crystal  case  method  remark  result
the reaction CH2C(CH2)CHO* + O* → CH2C(CH2)CO* + OH* on Ru(10-11)  -  r²SCAN+rVV10//rev-vdW-DF2  not checked against measurements  ΔE_rxn (species adsorbed separately) 0.38 eV
amorphous SiO₂ with 4.1×10¹⁴ OH/cm²  reaction C4H7O2* + H* → C3H8 + CO2* at a full inhibitor layer of butanoic acid (bound by nPrCOOH + OH* → C4H7O2* + H2O; 3.4 per nm²), 1.45 nm² cell  optB88-vdW//r²SCAN+rVV10  r2SCAN+rVV10 missed its lab check on layers' densities and losses; one patch of a glass that a learned potential made; the slab has a lower form  reaction energy including product desorption 1.98 eV
the reaction SiCl2F* → SiClF* + Cl* on Si-terminated TaSi2(10-12)  -  rev-vdW-DF2  not checked against measurements  ΔE_rxn (species adsorbed separately) -0.19 eV
the reaction AlF2* → AlF* + F* on Al-terminated RuAl(100)  -  RPBE//rev-vdW-DF2  this method puts whole depositions too far uphill  ΔE_rxn (species adsorbed separately) 0.26 eV
CHC* → C2* + H* on Co/Si-terminated CoSi(100)  -  RPBE//rev-vdW-DF2  not checked against measurements  ΔE_rxn (species adsorbed separately) 0.64 eV
CH₂C(CH₂)OH* → CH₂C(CH)OH* + H* on Ir(111)  -  optB88-vdW//rev-vdW-DF2  not checked against measurements  ΔE_rxn (species adsorbed separately) 0.05 eV
CH₂CO* → CH₂C* + O* on Mo(111)  -  RPBE//rev-vdW-DF2  not checked against measurements  ΔE_rxn (species adsorbed separately) -0.78 eV
bare W(110)  reaction Hf(NO3)4 → HfN4O12* (with its ring open) at a full inhibitor layer of butanethiol (bound by BuSH → C4H9* + S* + ½ H2; 2.7 per nm²), less one molecule per cell,, 1.48 nm² cell  r²SCAN+rVV10  not checked against measurements  final-state energy with products adsorbed, relative to reactants at infinite separation -5.97 eV
amorphous Si3N4 with 4.3 NH2 and 4.3 NH per nm²  etch step (*N)3Si(NH2) + HF(g) + H2O(g) → (*N)3SiF + H2O(g) + NH3(g) (HF replacing NH2, with H2O as the proton's relay), at the Si that starts bonded to N at 1.72, N at 1.75, N at 1.77 and N at 1.77 Å, whose 1.72 Å bond breaks, 1.16 nm² cell  RPBE//r²SCAN+rVV10  not checked against measurements; its edge-sharing tetrahedra may be unusually reactive; one patch of a glass that a learned potential made; one site of one small amorphous model; the surface is metastable, as it has a lower form  ΣE(isolated products) − ΣE(isolated reactants) -1.18 eV; energy change on forming the adsorbed products from the separated reactants -1.41 eV; energy change on desorption of both gaseous product molecules 0.23 eV
the reaction Ni(tmeda)Cl2* + Al(CH3)3* → Ni(tmeda)Cl* + Al(CH3)3Cl* on Al/Ni-terminated NiAl(110)  tmeda: tetramethylethylenediamine  RPBE//rev-vdW-DF2  this method puts whole depositions too far uphill  ΔE_rxn (species adsorbed separately) -0.67 eV
reaction Ru(tmm)(CO)3* → Ru(CO)3* + tmm* on Ru/Si-terminated CsCl-type RuSi(110)  tmm: trimethylenemethane  RPBE//rev-vdW-DF2  this method puts whole depositions too far uphill  ΔE_rxn (species adsorbed separately) -1.00 eV
CH₂CH* → CH₂C* + H* on Co/Si-terminated CoSi₂(110)  -  r²SCAN+rVV10//rev-vdW-DF2  not checked against measurements  ΔE_rxn (species adsorbed separately) 0.72 eV
SiCl₂OH(ads) → SiClOH(ads) + Cl(ads) on hexagonal MoSi₂(101̄1) (Si termination)  -  RPBE//rev-vdW-DF2  not checked against measurements  ΔE_rxn (species adsorbed separately) -0.21 eV
CH₂CCCHCHC* + O* → CHCCCHCHC* + OH* on Rh(211)  -  rev-vdW-DF2  not checked against measurements  ΔE_rxn (species adsorbed separately) -0.16 eV
decomposition CoI* ⟶ Co* + I* over Al/Co-terminated CoAl(110)  -  r²SCAN+rVV10//rev-vdW-DF2  this method puts whole depositions too far uphill; the energy of spin polarization is rev-vdW-DF2's; the program warned about an electronic state; the slab's lower magnetic state isn't used  ΔE_rxn (species adsorbed separately) -0.22 eV
reaction CH3C* → CH3* + C* on N-terminated ε-TaN(10-11)  -  r²SCAN+rVV10//rev-vdW-DF2  not checked against measurements  ΔE_rxn (species adsorbed separately) 0.59 eV
clean (001)-oriented slab of monoclinic HfO₂  etch step *HfF2 + HF(g) → *HfF2-F + H (on 1 O) (HF splitting its H-F bond; once the site has reacted with 2 HF), 1.06 nm² cell  RPBE//r²SCAN+rVV10  not checked against measurements; the product is barely a minimum; the surface is metastable, as it has a lower form  ΔE from the separated reactants to the product 0.06 eV
formation of MoCl* and NH₃* from Mo(NH₃)Cl* on the Mo/N-terminated (001) facet of β-phase Mo₂N  -  r²SCAN+rVV10//rev-vdW-DF2  this method puts whole depositions too far uphill; the program warned about an electronic state  ΔE_rxn (species adsorbed separately) -0.01 eV
amorphous TiO₂ with 4.1×10¹⁴ OH/cm²  reaction O-H* + Hf(NMe2)4 → O-Hf(NMe2)3* + HNMe2 (Hf(NMe2)4 = tetrakis(dimethylamido)hafnium) at a full inhibitor layer of aniline (bound by aniline + OH* → C6H6N* + H2O; 2.7 per nm²), less one molecule per cell,, 1.46 nm² cell  rev-vdW-DF2//r²SCAN+rVV10  not checked against measurements; one patch of a glass that a learned potential made  final-state energy with products adsorbed, relative to reactants at infinite separation -2.81 eV
Si₃₂C₁₆O₄₈H₃₂ model of organosilicate glass (SiCOH) in which one bridge in four is CH₂  reaction Si-O + H2 → Si-H + H-O of one molecule with one Si-O bond, mean over 3 typical bonds  rev-vdW-DF2 on r²SCAN+rVV10 geometries  the same calculation in r2SCAN+rVV10 missed its lab check on reaction energies; the glass is a bond-switching model  ΔE_rxn (vs. free molecule + empty glass, negative = favourable) 1.70 eV
Si(100)-(2×1) with two Cl per dimer, one on each dimer atom  reaction GeH4 → GeH3* + H* (opening one of the surface's Si-Si bonds), 1.18 nm² cell  r²SCAN+rVV10  not checked against measurements  final-state energy with products adsorbed, relative to reactants at infinite separation 0.41 eV
the reaction Ti(N(CH3)2)2Cl2* + Al(CH3)2Cl* → Ti(N(CH3)2)2Cl* + Al(CH3)2Cl2* on Al-terminated γ-TiAl(110)  -  optB88-vdW//rev-vdW-DF2  this method puts whole depositions too far uphill  ΔE_rxn (species adsorbed separately) 0.15 eV
otherwise adsorbate-free GaN(101̄0) slab with an applied in-plane strain of −3.0%  reaction H* + H* → H2(g) (recombinative desorption) at two bonded surface atoms (Ga-H and N-H), 1.24 nm² cell  ωB97M-V//r²SCAN+rVV10  not checked against measurements  reaction energy including product desorption 2.12 eV; reaction energy, final state = products on the surface before desorption 1.92 eV; desorption energy of the gaseous product 0.20 eV
reaction Ti(N(CH3)2)(NH3)* → Ti(HN(CH3)2)(NH2)* on N/Ti-terminated TiN(100)  -  rev-vdW-DF2  this method puts whole depositions too far uphill  ΔE_rxn (species adsorbed separately) -0.07 eV
SiBr₂(a) → SiBr(a) + Br(a) on Si-terminated C54-TiSi₂(111) with 17.6 atoms/nm² of predeposited Si  1.36 nm² cell  optB88-vdW//rev-vdW-DF2  not checked against measurements; the surface itself rearranges; the layer rearranges into a lower form than its reference; the layer has a lower arrangement that the search missed; the search may have missed a lower arrangement of the layer  ΔE_rxn (species adsorbed separately) -0.50 eV
reaction Al(dmap)(CH3)* → Al(CH3)* + dmap* on Ni(111)  dmap: 1-dimethylamino-2-propoxide  RPBE//rev-vdW-DF2  this method puts whole depositions too far uphill  ΔE_rxn (species adsorbed separately) 0.66 eV